Calculated properties

the gas-phase reaction [AlMe2(OtBu)]2 → 2 AlMe2(OtBu) / a collision-limit estimate on ωB97M(2)//PBE0-D3(BJ) (remark: not checked against measurements) / log10 of an upper bound on the high-pressure rate constant in s⁻¹ at 200 °C -6.0 / log10 of an upper bound on the high-pressure rate constant in s⁻¹ at 300 °C -1.3 / log10 of an upper bound on the high-pressure rate constant in s⁻¹ at 400 °C 2.0
clean Mo(110), S atom (in CH3S; bonded to C, and to 3 Mo of the surface) of reacted MeSH (split into CH3S (on Mo) and H (on Mo)), 0.89 nm⁻² coverage / PBEsol ΔSCF on r²SCAN+rVV10 geometries (remark: its lab check passed, but had no case like this; other products may be lower) / S 2p3/2 core-electron binding energy (CEBE) from EF on a scale anchored to one measured line 162.96 eV
SiIOC(CH3)(CHC(CH3)(O)) on the Co/Si-terminated CoSi2(110) surface / rev-vdW-DF2 / d_min(C–Co), adsorbate C to surface Co 2.10 Å / d_min(O–Si), adsorbate O to surface Si 1.72 Å / d_min(C–Si), adsorbate C to surface Si 1.94 Å / d_min(Si–Co), adsorbate Si to surface Co 2.17 Å / nearest-neighbor distance from adsorbate Si to surface Si 2.42 Å / d_max(C-C) within the adsorbate 1.51 Å
the gas-phase reaction Ti(NMe2)3(NEt2) → Ti(NMe2)2(NEt2) + NMe2 / a collision-limit estimate on CCSD(T)//PBE0-D3(BJ) (remark: not checked against measurements) / log10 of an upper bound on the high-pressure rate constant in s⁻¹ at 200 °C -19.0 / log10 of an upper bound on the high-pressure rate constant in s⁻¹ at 300 °C -12.2 / log10 of an upper bound on the high-pressure rate constant in s⁻¹ at 400 °C -7.5